Simulation summary

## one Zn adatom on H/Si(100)-(2×1) with H–Si–Si–H dimers
r2SCAN+rVV10 results
nearest-neighbor H distance at the saddle point of the minimum-barrier hop: 2.94 angstrom
height h at the TS of the most favorable hop, above the top atom of the clean surface: 2.04 angstrom
Bader charge in the transition state (TS) of the easiest hop: 0.02 e
absolute value of the Hirshfeld-projected spin moment on the adatom, easiest-hop TS: 0.00 μB

## single W adatom on NH-covered TiN(111) (θ_NH = 1 ML, occupying the next N layer's sites)
r2SCAN+rVV10 results
remark: the adatom is metastable, as it's lower once it enters or rearranges the surface; it has partly or wholly broken a bond of the surface; an idealized termination
adatom–H bond length (shortest) at the most stable site: 1.78 angstrom
z$_{ad}$ − z$_{top}$(clean) at the lowest-energy site: -0.03 angstrom
Bader charge q in the most favorable site: 1.65 e
absolute value of the Hirshfeld-projected spin moment on the adatom, most stable site: 0.00 μB

## single platinum adatom on 4H-SiC(0001) bearing one H on each top Si atom
r2SCAN+rVV10 results
nearest-neighbor H distance at the saddle point of the minimum-barrier hop: 1.52 angstrom
height h at the TS of the most favorable hop, above the top atom of the clean surface: 0.69 angstrom
Bader charge in the transition state (TS) of the easiest hop: -0.69 e
absolute value of the Hirshfeld-projected spin moment on the adatom, easiest-hop TS: 0.00 μB

## isolated Sn adatom on H-covered Ru(0001) (1 ML H, fcc sites)
r2SCAN+rVV10 results
nearest-neighbor H distance at the saddle point of the minimum-barrier hop: 1.94 angstrom
height h at the TS of the most favorable hop, above the top atom of the clean surface: 1.40 angstrom
Bader charge in the transition state (TS) of the easiest hop: 0.65 e
absolute value of the Hirshfeld-projected spin moment on the adatom, easiest-hop TS: 0.00 μB